compound, system, functional, remark, shortest F–Sc distance [Å]
transition state for F diffusion into Al/Sc-terminated Al₃Sc(111), "the most weakly bound atom of an adsorbed layer of 4.6 F atoms/nm² (4 per cell), with the others left on the surface, between its most stable site up to 2.15 Å deep and that 2.15 to 4.3 Å deep", rev-vdW-DF2, the saddle leads to a state with another adatom moved, 2.27